Simulation summary

Task: estimate the PET-OMat-S (machine-learned potential) result for In2Ga3N5 (R3m).
Answer: lowest zone-center optical phonon frequency (negative if imaginary) 60.46 1/cm

Task: estimate the DFT (LDA) result for CsNbWO6 (Imma) (biaxially strained by +3% in the (100) plane).
Answer: hole effective mass m_h* harmonically averaged over directions 1.572 m_e

Q: What does PBE+D3(BJ) give for ZrPCl (P3m1) (biaxially strained by +0.8% in the (0001) plane)?
A: The (0001) out-of-plane strain is -0.357 %.

Q: What does DFT (LDA) give for SnZnS2 (P-6m2)?
A: The hole effective mass m_h* harmonically averaged over directions is 1.039 m_e.

Task: estimate the PBE+D3(BJ) result for In2NP (Pmc21) (under uniaxial strain of -1% in the [100] direction) (remark: doubtful: so small a gap may close between the k-points).
Answer: theoretical E_gap 0.02 eV

Task: estimate the GLLB-SC result for CdAs2 (cadmium diarsenide) (I4122) (biaxially strained by -1% in the (001) plane).
Answer: theoretical E_gap 0.38 eV
In experiments on unstrained CdAs2 (I4122), the band gap is 1.0 eV (298 K).

Task: estimate the DFT (PBEsol) result for cubic YSn3 (under uniaxial strain of -1.2% in the [111] direction).
Answer: Fermi-surface average of v_F 7.141 10⁵ m/s, E_strained − E_unstrained 0.975 meV per atom and uniaxial stress σ (positive in tension) -0.983 GPa

Task: estimate the PET-OMAD-S (machine-learned potential) result for In5NP2As2 (R3m).
Answer: K_0 65 GPa